Computed values

Calculations on Cu3Pt4Si (space group I4/mmm) with r²SCAN yield a worst-axis ρ_0λ of 12.6 ×10⁻¹⁶ Ω m².
Calculations on ScMnLa2S6 (space group P21/c) with r²SCAN yield a bulk modulus divided by modulus of rigidity of 2.18, a v_l of 5.32 km/s, a speed of sound (transverse waves) of 2.84 km/s, a v_m of 3.17 km/s, a Debye temperature T_D of 337 K and a minimum phonon thermal conductivity of 0.78 W/(m·K).
With r2SCAN+U, we obtain for VTiSc2O6 (space group R3) a V/N of 11.1 Å3/atom.
With r²SCAN, we obtain for Au2Mg3Sc (space group Pmc21) a formation energy per atom of -0.58 eV/atom.